formula; case; method; remark; result
orthorhombic Sb2S3(100) deposited on orthorhombic MoO3(100); -; r²SCAN+rVV10 with HSE06 band edges; -; "Ev(Sb2S3) - Ev(MoO3) 2.87 eV; Ec(Sb2S3) - Ec(MoO3) 1.45 eV"
tetragonal TbVO4(110) deposited on orthorhombic AlInN2(100) [wurtzite (11-20)]; -; r²SCAN+rVV10 with HSE06 band edges; 4f levels left out; "Ev(TbVO4) - Ev(AlInN2) -2.77 eV; Ec(TbVO4) - Ec(AlInN2) -0.83 eV"
HfS3/GeH heterobilayer; -; HSE06 with r²SCAN's spin-orbit shift; unreliable, as it has next to no gap; "theoretical energy gap of GeH 1.952 eV; theoretical energy gap of HfS3 1.937 eV"
TiSi in contact with Si(001), with W segregated at the interface; -; r²SCAN with HSE06 band edges; this method failed its lab check; "n-SBH 0.43 eV; p-SBH 0.69 eV"
tetragonal Hf3Si2(100)/tetragonal ZrO2(001) interface; -; r²SCAN+rVV10; -; "d_min (film–substrate) 1.99 Å; interfacial dipole -0.19 eV"
tetragonal CdAs2(100) contacted by hexagonal Ti2AlN(0001); -; r²SCAN+rVV10 with HSE06 band edges; this method failed a lab check: a barrier's change between two metals on one substrate; "n-SBH 0.02 eV; p-SBH 0.89 eV"
cubic HfW2(100)/cubic NaCl(100) interface; -; r²SCAN+rVV10; this method failed a lab check: work of separation; work per unit area to separate the interface into two free surfaces 0.85 J/m²
SiO2/Si(001):Ge_Si, interface site, rough model; 1.69×10¹⁴ per cm²; r2SCAN meta-GGA; "energies inside the oxide are probably several eV too high; an idealized interface; this method failed its lab check"; "E(Si site, interior of Si) − E(main interface site) 0.07 eV; E(Si site, 6th atomic layer of Si) − E(main interface site) 0.07 eV; energy for Si-site substitution in the third atomic layer of Si with respect to the main interfacial site 0.00 eV; energy of the substitutional solute in the first atomic layer on the Si side, relative to the primary interface site 0.73 eV; dopant energy on the Si lattice site in the second Si atomic layer from the interface, relative to the primary interface site 0.00 eV; energy for Si-site substitution in the SiO2 interior with respect to the main interfacial site 3.97 eV"
hexagonal Ta4AlC3(0001)/orthorhombic PtSi(101) interface; -; r²SCAN+rVV10; -; "work per unit area to separate the interface into two free surfaces 4.24 J/m²; d_min (film–substrate) 2.56 Å; V_CPD -0.16 eV"
Fm-3m Co(111) on P4/nmm BaZrN2(001); -; r²SCAN+rVV10 with HSE06 band edges; this method failed a lab check: a barrier's change between two metals on one substrate; "n-SBH 1.66 eV; p-SBH 0.32 eV"
tetragonal ScVO4(101) deposited on cubic PtP2(110); -; r²SCAN+rVV10 with HSE06 band edges; -; "Ev(ScVO4) - Ev(PtP2) -2.70 eV; Ec(ScVO4) - Ec(PtP2) -0.32 eV"
4H-SiC(000-1)/TiC(111) heterointerface with As atoms occupying Si sites; 3.05×10¹⁴ per cm²; HSE06 hybrid DFT; "a nearly equal site gives another shift; the Fermi level reaches a band edge; an idealized interface; the same calculation in r2SCAN failed its lab check on Si and Ge"; ΔSBH for electrons (doped − undoped) -0.71 eV
cubic Mo3Ga(100)/orthorhombic Ca3VN3(100) interface; -; r²SCAN+rVV10; this method failed a lab check: work of separation; work per unit area to separate the interface into two free surfaces 1.84 J/m²
TiAl in contact with Ga2AsSb(110); -; r²SCAN with HSE06 band edges; "this method failed a lab check: a barrier's change between two contacts on one III–V crystal; this method failed a lab check: a barrier's change between two nitrides or other such compounds on Si or Ge"; "n-SBH 0.16 eV; p-SBH 0.25 eV"
F-43m SiGe(110) on I-42d CuInS2(110); -; r²SCAN+rVV10; not checked against measurements; "Ev(SiGe) - Ev(CuInS2) 0.52 eV; Ec(SiGe) - Ec(CuInS2) 0.85 eV"
YPt3 in contact with SiGe(001); -; r²SCAN with HSE06 band edges; this method failed its lab check; "n-SBH 0.64 eV; p-SBH 0.40 eV"